DFT results

| compound | symmetry | case | method | remark | result |
|---|---|---|---|---|---|
| a-Al2O3 (7.2 OH/nm²) | - | reaction O-H* + Hf(NMe2)4 → O-Hf(NMe2)3* + HNMe2 (Hf(NMe2)4 = tetrakis(dimethylamido)hafnium) at a full inhibitor layer of ethanol (bound by EtOH + OH* → C2H5O* + H2O; 5.4 per nm²), 1.11 nm² periodic slab, gas held at 10 Pa | transition-state theory on optB88-vdW//r2SCAN+rVV10 | not checked against measurements; a surface atom is drawn up, over an unknown barrier; from a constrained structure, not a true saddle; one patch of a glass that a learned potential made; the slab has a lower form; the top may be a constrained point on the way into the layer; with estimated vibrations | base-10 logarithm of the per-site net rate in s⁻¹ at 150 °C, assuming no competing reactions -9.7; base-10 logarithm of the per-site net rate in s⁻¹ at 250 °C, assuming no competing reactions -8.9; base-10 logarithm of the per-site net rate in s⁻¹ at 350 °C, assuming no competing reactions -8.3 |
| gas-phase reaction WO(NEt2)4 → WO(NEt2)3 + NEt2 | - | - | a collision-limit estimate on r2SCAN-D4//PBE0-D3(BJ) | not checked against measurements | log10 of the upper limit to the high-pressure-limit rate constant (s⁻¹) at 200 °C -2.6; log10 of the upper limit to the high-pressure-limit rate constant (s⁻¹) at 300 °C 1.8; log10 of the upper limit to the high-pressure-limit rate constant (s⁻¹) at 400 °C 4.9 |
| amorphous In-Ga-Zn-O (In:Ga:Zn = 5:1:3) | - | O atom (bonded to 2 In and 1 Zn; 3.96 Å from the defect) at interstitial H (charge -1; as H on metal; nearest metals In at 2.0 Å, In at 2.0 Å, Zn at 2.4 Å, Zn at 2.8 Å and In at 3.6 Å) | r2SCAN | not checked against measurements; a learned potential made the glass; usually not the lowest form at this charge; without the cell's charged background, about 0.2 eV higher per unit of positive charge; with the core hole its sign may differ | initial-state oxygen 1s core-electron binding energy minus its mean value in the film without defects -0.65 eV; initial-state O 1s core-level binding energy shift relative to the same atom in the defect-free structure 0.11 eV |
| a-In-Zn-O (cation ratio In:Zn = 1:2) | - | O atom (bonded to 1 In and 2 Zn at 1.95 to 2.05 Å), pristine, quenched model 2 | LAK on r2SCAN geometries | such values missed their lab check; a learned potential made the glass | ¹⁷O QCC (C_Q) 2.20 MHz |
| decomposition of chemisorbed or physisorbed CH3CHCH2 to surface-bound CH2CHCH2 and H on Al/Co-terminated CoAl(110) | - | - | rev-vdW-DF2 | not checked against measurements | reaction energy at infinite separation of the adsorbed species -0.22 eV |
| the reaction Ti(N(CH3)2)2Cl* + Al(CH3)3Cl* → Ti(N(CH3)2)2(CH3)Cl* + Al(CH3)2Cl* on Al-terminated Al3Ti(110) | - | - | harmonic transition-state theory on rev-vdW-DF2 | this method missed its lab check on barriers | log10 of the forward reaction rate per site in s⁻¹ at unit coverages and 200 °C -1.0; log10 of the forward reaction rate per site in s⁻¹ at unit coverages and 300 °C 1.2; log10 of the forward reaction rate per site in s⁻¹ at unit coverages and 400 °C 2.7 |
| diamond cubic Si | Fd-3m | interstitial oxygen adjacent to interstitial hydrogen, charge +1, Cs symmetry, local vibrational mode: the 3rd highest of 4, shared by the defect's O and H | HSE06 at r2SCAN's lattice | - | harmonic wavenumber for a supercell of 64 lattice sites with single-k-point sampling 1051 cm⁻¹ |
| N2H4-adsorbed hydroxylated anatase TiO2 (001) surface, 4.7 terminal OH groups/nm² | - | non-dissociative adsorption, θ = 0.78 nm⁻² | ωB97M-V//r2SCAN+rVV10 | not checked against measurements; the real surface's reconstruction is left out | Ead (negative values indicate attraction to the surface) -1.09 eV |
| amorphous InGaZnO4 quenched at 270 K/ps | - | Zn atom (bonded to 5 O; 3.85 Å from the defect) at an O vacancy (charge 0; the missing O was bonded to 2 In and 1 Zn; nearest metals Zn at 1.7 Å, In at 1.8 Å, In at 2.3 Å, Ga at 3.2 Å and Ga at 3.2 Å) | HSE06 on r2SCAN geometries | such values missed their lab check; a learned potential made the glass | ⁶⁷Zn NMR quadrupolar coupling parameter C_Q 34.5 MHz |
| the gas-phase ligand exchange SiF4 + AlCl3 → SiClF3 + AlCl2F | - | - | r2SCAN-D4//ωB97X-D3(BJ) | not checked against measurements | heat of reaction ΔH at 298 K 30.7 kJ mol⁻¹ |
| amorphous In-Ga-Zn-O (In:Ga:Zn = 2:1:2) | - | O atom (bonded to 2 In, 1 Ga and 1 Zn; 3.00 Å from the defect) at an O vacancy holding two H (charge +2; as one H on metal and a hydroxyl; the missing O was bonded to 3 In and 1 Ga; nearest metals Ga at 1.8 Å, In at 2.3 Å, In at 2.5 Å, In at 2.5 Å and Ga at 3.6 Å) | HSE06 on r2SCAN geometries | such values missed their lab check; a learned potential made the glass | ¹⁷O QCC (C_Q) 2.61 MHz |
| polar orthorhombic (Pca21) ZrO2 | - | stress-free, single domain, axis 1 the long one and 3 along the polarization as counted from fluorite | HSE06 | not checked against measurements | piezoelectric coefficient e33 -1.41 C/m2; piezoelectric coefficient e31 -2.01 C/m2; piezoelectric coefficient e32 -1.81 C/m2; piezoelectric coefficient e15 -0.32 C/m2; piezoelectric coefficient e24 0.65 C/m2 |